Calculated properties

LAK on r²SCAN geometries predicts that an O atom (bonded to 3 In and 1 Ga at 1.85 to 2.42 Å) in amorphous In-Ga oxide (In:Ga = 1:1) (defect-free, quenched sample 3) (remark: such values missed their lab check; a learned potential made the glass) has a ¹⁷O quadrupolar coupling constant C_Q of 2.78 MHz.
transition-state theory on r²SCAN+rVV10 gives the reaction Ru(tmm)(CO)3 → Ru(tmm)(CO)2* + CO (Ru(tmm)(CO)3 = tricarbonyl(trimethylenemethane)ruthenium) at a full inhibitor layer of butanal (bound by butanal + H* → C4H9O*; 3.0 per nm²), less one molecule per cell, on hydroxylated m-ZrO2(-111) slab carrying 4.5 bridging OH per nm² (1.33 nm² surface unit cell, gas-phase pressure of 10 Pa) (remark: not checked against measurements; with estimated vibrations) a log10 of the net rate per site in s⁻¹ at 150 °C, ignoring competing reactions of -12.5, a log10 of the net rate per site in s⁻¹ at 250 °C, ignoring competing reactions of -10.4 and a log10 of the net rate per site in s⁻¹ at 350 °C, ignoring competing reactions of -8.9.
r²SCAN-D4//ωB97X-D3(BJ) predicts that gaseous TiH2 (name: titanium dihydride) (remark: not checked against measurements; a ground state's spin is unsure; not a one-electron transition, so may not be a spectrum's first strong band) has an anion VDE of 0.76 eV.
HSE gives interstitial silicon in ordered In0.125Al0.875N [Cm] (alloy with an ordered atomic arrangement) (remark: a lower state may be missing; not converged with the cell's size; this method missed its lab check on levels) an E_ZPL (hole capture, initial charge -1) of 3.49 eV, a lattice relaxation energy for hole capture by the -1 charge state of 0.34 eV, an average phonon energy ⟨ħω⟩ for hole trapping at a defect of charge -1 of 144 meV, a ΔEb (classical, nonradiative hole capture, q = -1) of 7.36 eV, an emission maximum assuming radiative hole capture by a center of charge -1 of 3.16 eV and an emission FWHM at 300 K for hole capture in charge state -1 of 0.52 eV.